{"formula": "MoWCo₆", "sg": "No. 187", "xc": "r²SCAN", "net spin moment [μ_B/atom]": 0.4}
{"formula": "TaWS₂Se₂", "sg": "No. 156", "case": "biaxially strained by -1.2% in the (0001) plane", "xc": "PBE+D3(BJ)", "cell volume per atom [Å³ per atom]": 19}
{"formula": "Cu₂In₂S₃Se", "sg": "No. 5", "xc": "SevenNet-l3i5 (machine-learned potential)", "softest optical mode frequency at q = 0 (negative if unstable) [1/cm]": 59.14}
{"formula": "MgCr₄O₇", "sg": "No. 15", "xc": "PBE+U", "cell volume per atom [Å³ per atom]": 13}
{"formula": "rock-salt ZnO", "sg": "Fm-3m", "case": "+1% uniaxial strain along [110]", "xc": "rigid-ion Morse (force field)", "softest optical mode frequency at q = 0 (negative if unstable) [1/cm]": 314.5}
{"formula": "Y₂NP", "sg": "No. 166", "case": "+0.8% uniaxial strain parallel to [11̄00]", "xc": "PET-OMAD-S (machine-learned potential)", "strain energy [meV per atom]": 0.500, "stress along the uniaxial loading direction (positive for tension) [GPa]": 1.180}
{"formula": "rock-salt LaAs", "sg": "Fm-3m", "case": "at 3 GPa", "xc": "WC", "remark": "doubtful", "DOS within ~0.2 eV of EF [states/eV per atom]": 0.126}
{"formula": "Cs4SnTeS3", "sg": "Cc", "xc": "r²SCAN", "theoretical electronic band gap [eV]": 2.2}
{"formula": "MgZnO₂", "sg": "No. 123", "case": "-3% uniaxial strain parallel to [100]", "xc": "rSCAN", "theoretical electronic band gap [eV]": 2.4, "lab value": "Mg0.5Zn0.5O (alloy): band gap = 4.5 eV (film)"}
{"formula": "Ba2ZrRuO6", "sg": "Fm-3m", "case": "-3% biaxial strain in the (001) plane, other dimensions held", "xc": "GGA-PBE", "net spin moment [μ_B/atom]": 0.2}
{"formula": "TaCo2Ag", "sg": "P4/mmm", "xc": "PET-OMat-S (machine-learned potential)", "remark": "without LO-TO splitting", "top zone-centre optical mode [1/cm]": 248}
{"formula": "hcp Cu", "sg": "P63/mmc", "case": "at 3 GPa", "xc": "EAM (force field)", "softest optical mode frequency at q = 0 (negative if unstable) [1/cm]": 107.2}
{"formula": "BaCaSn₂O₆", "sg": "No. 123", "xc": "r²SCAN", "remark": "doubtful: it includes the strain energy of another functional's geometry", "formation enthalpy [eV/atom]": -2.5}
{"formula": "BaPbRu₂O₆", "sg": "No. 44", "xc": "GGA-PBE", "DOS within ~0.2 eV of EF [states/eV per atom]": 0.416, "spin polarisation near the Fermi level [%]": -34.33, "maximum spin magnetic moment on a single atom [Bohr magnetons]": 1.307}
{"formula": "TaWC₂", "sg": "No. 156", "case": "-1.2% uniaxial strain parallel to [11̄00]", "xc": "r²SCAN", "remark": "doubtful", "strain energy [meV per atom]": 0.865}
{"formula": "CuPt-ordered In2AsSb", "sg": "R3m", "xc": "GGA-PBE", "ρ [g/cc]": 5.411, "average nearest-neighbor distance [Å]": 2.722, "lattice parameter along the a axis [Å]": 4.521, "length of lattice vector c [Å]": 22.17, "avg. NN distance at the In site (4 neighbors) [Å]": 2.771}